## monoclinic AsCr₂P [P2₁/m], spin polarization neglected
r2SCAN results
calculated VBM–CBM gap: 0.00 eV

## orthorhombic Ga₂O₃ (gallia) [Cmc2₁]
r²SCAN+rVV10 results
calculated VBM–CBM gap: 3.18 eV
experimental value: Ga2O3 (β, monoclinic): band gap = 4.6 eV (direct, approximate)

## triclinic yttrium zirconium oxide Y₄Zr₃O₁₂ [P1̄]
r2SCAN results
calculated VBM–CBM gap: 4.71 eV

## tetragonal Al₂CuN₄P [I4̄2m]
r²SCANh results
calculated VBM–CBM gap: 2.81 eV